monoclinic Ti₆ZrN₇ in C2/m ((001) biaxial strain, ε = -0.75%) was studied in PBEsol, where its density of states within about 0.4 eV of the Fermi level equals 0.398 states/eV per atom, its energy relative to the unstrained cell equals 2.277 meV/atom and its mean in-plane stress, positive in tension equals -4.795 GPa.